Calculated properties

[PET-OMat-S (machine-learned potential)] nickel indium antimonide Ni₉In₂Sb (P3̄m1, trigonal): polycrystalline shear modulus in the Voigt-Reuss-Hill approximation = 67.35 GPa, VRH Young's modulus = 177.4 GPa, ω_max(Γ) of the simulation cell = 253.8 cm^-1, enthalpy of mixing ΔH_mix from the Pm3̄m end members Ni₃In and Ni₃Sb = -17.22 meV per atom, Voigt-Reuss-Hill Poisson ratio ν_VRH = 0.317, longitudinal sound velocity v_l (polycrystalline) = 5.168 km/s
[HSE06] intermetallic Sc₂TiIr₃ (P2/m, monoclinic): atomic volume = 15.9 A^3/atom
[LDA] Zn₅S₄Se (Imm2, orthorhombic) (remark: doubtful: it includes the strain energy of another functional's geometry): heat of formation = -0.84 eV/atom
[PBEsol] BaIrGe (P4/nmm): heat of formation = -0.60 eV/atom